Computed values

Q: What does HSE06 hybrid DFT give for Sb incorporated on the Bi sublattice (3-fold site) in TiBi2CaO6 (space group R3, no. 146) (substitution level 1/6)?
A: The substitution energy is -0.13 eV.

Task: estimate the r2SCAN+rVV10 result for K incorporated on the Ba sublattice (site 2 of 2) in 6H-FeBaO3 (substitution level 1/6) (remark: doubtful: it includes the strain energy of another functional's geometry).
Answer: substitution energy 3.77 eV

Task: estimate the r2SCAN+D3(BJ) result for a neutral interstitial O atom in Ti5NbC6 (space group P-3m1, no. 164) (48 atoms per supercell).
Answer: density of states within about 0.4 eV of the Fermi level 0.199 states/eV per atom

Q: What does DFT (PBEsol) give for a neutral Al-site vacancy (site 2 of 2) in AlBAs2 (space group R3m, no. 160) (72-atom cell, chemical potentials of the pure elements) (remark: doubtful)?
A: The defect formation energy is 0.83 eV.